First-principles data

G0W0 with spin-orbit coupling run on Rb2ScCl5 (P4/mmm) finished: calculated band gap = 6.81 eV
DFT-HSE06 run on DyLuS₃ (R32, no. 155) (remark: 4f levels left out) finished: calculated least direct gap = 3.63 eV
AFQMC on the volume (against r²SCAN) run on wurtzite MgSe (P63mc) finished: correction by AFQMC to the volume = -1.0 %
DFT-PBE run on Sc₂BC₂ (I4/mmm, no. 139) finished: net magnetic moment = 0.00 μB per atom